DFT results

According to DFT (r2SCAN), Fe2Ga3 [P-3m1, #164] has a volume of 14.7 Å³ per atom.
At the DFT (r2SCAN) level, Ti2Cr3Ge4 [Pnma, #62] shows a volume of 15.1 Å³ per atom.
At the r2SCAN+rVV10 level, TeS7 [P21, #4] shows a volume of 28.0 Å³ per atom.
At the DFT (r2SCAN) level, Y2ScZrO5N [P21, #4] shows a volume of 12.7 Å³ per atom.
At the r2SCAN+rVV10 level, MoTcBr7 [C2/m, #12] shows a volume of 27.3 Å³ per atom.
At the DFT (r2SCAN) level, Mg2MnNi4Sn [I4/mmm, #139] shows a volume of 13.7 Å³ per atom.
At the DFT (r2SCAN) level, Mg3ScAlN4 [P21/c, #14] shows a volume of 11.7 Å³ per atom.
At the r2SCANh level, NaMnRuF6 [P42nm] shows a volume of 12.9 Å³ per atom.